Simulation summary

| Crystal | Symmetry | Case | experimental value | Method | Remark | Result |
|---|---|---|---|---|---|---|
| hexagonal ScBC | P63/mmc | - | - | r2SCAN+rVV10 | - | magnetic moment per atom 0.00 μB per atom |
| hexagonal Mg3Pt | P63cm | (0001) face | - | r2SCAN | - | surface formation energy 0.94 J/m2 |
| monoclinic Lu2PdO4 | P21/c | - | - | r2SCAN | - | E_form -2.86 eV per atom |
| triclinic Bi4Cu4W7O29(SO3) | P1 | - | - | r2SCAN | the magnetic order is undecided | maximum atomic magnetic moment μ_max 0.49 μB; μ_0M_s 0.04 T; unsigned degree of spin polarisation at E_F 100 %; energy of the lowest non-ferromagnetic order relative to the ferromagnetic state -6 meV per magnetic atom |
| ThPb3 | Pm-3m | (111) surface | - | r2SCAN | - | workfunction 3.74 eV |
| stannite Cu2CdGeS4 | - | - | Cu2CdGeS4 (orthorhombic, Pmn21): density 4.6 g/cm³ (from X-ray cell) | r2SCAN | - | crystallographic density D_x 4.63 g/cm3; decomposition energy ΔE_d (compound minus competing phases) -4 meV atom⁻¹; cohesive energy (E_coh) 3.58 eV per atom |
| CaO2 | Pa-3 | - | - | r2SCAN | - | shear modulus 18 GPa; modulus of elasticity 52 GPa |
| MnFe4Ga | P3m1 | - | - | r2SCAN | - | shear modulus 65 GPa; modulus of elasticity 170 GPa |